Calculated properties

According to r²SCAN+rVV10, WF6 adsorbed on bare amorphous HfO2 (coverage 0.84 per nm², reacted: split into WF5 (on Hf and O) and F (on Hf), 1 W-F bond opened) (remark: not checked against measurements; one small patch, and a learned potential made the glass; other products may be lower) has a reactive adsorption energy E_ads vs. gas-phase adsorbate (more negative = stronger binding) of -3.46 eV. According to RPBE on rescaled rev-vdW-DF2 geometries, outward diffusion of O at the Si-terminated C49-TiSi₂(021) surface (axes a < c < b, the most weakly bound atom of an adsorbed layer of 9.8 O atoms/nm² (8 per cell), with the others left on the surface, from its most stable site 2.37 to 4.73 Å deep to that up to 2.37 Å deep) (remark: not checked against measurements; the real surface would probably be partly covered by its own adatoms; the layer reconstructs the surface, and other reconstructions may be lower; a whole plane shifted sideways, so it may depend on the slab's size; not the effective barrier, as the route passes a lower minimum that would trap the atom) has an energy of the saddle point relative to the starting site, without zero-point energy of 0.05 eV. At the rev-vdW-DF2 level, the band of the N-H stretch of hydrogen-bonded NH bonded to two Si (the higher in wavenumber of 2 such; one mode per cell) at the reacting site before the step N-H* + N-Hf(NH2)3* → (N)2Hf(NH2)2* + NH3 (earlier: HfCl4 binds at N-H and loses Cl as HCl, then NH3 replaces the grafted group's Cl with NH2, releasing HCl (three times)) on β-Si₃N₄(0001) covered with NH₂ (6.0 nm⁻²) and NH (6.0 nm⁻²) (cell covering 1.5 square nanometres) (remark: not checked against measurements) shows an out-of-plane IR intensity per cell of 13 km/mol. At the optB88-vdW//rev-vdW-DF2 level, the reaction Mo(C6H6)(CO)3* → Mo(C6H6)(CO)2* + CO* on Mo(110) precovered with 9.1 CO per nm² (1.75 nm² cell) (remark: the same calculation in rev-vdW-DF2 missed its lab check on clean surfaces' barriers; the barrier may be too high, as the path starts above the reactants' lowest state) shows a forward barrier E_a,fwd, referenced to the adsorbed reactant of 1.93 eV and a ΔE_TS relative to the clean surface (gas-phase reference for both) of 1.83 eV.